DFT results

- orthorhombic TaIr2Co (Ama2, orthorhombic): PBEsol DOS near E_F (about ±0.2 eV) 0.567 states/eV per atom, G_H 173.6 GPa, Young's modulus (Voigt–Reuss–Hill average) 442.1 GPa, Poisson's ratio (Voigt–Reuss–Hill average) 0.273, longitudinal wave velocity of the polycrystalline aggregate 5.439 km s⁻¹, v_t (polycrystal) 3.038 km s⁻¹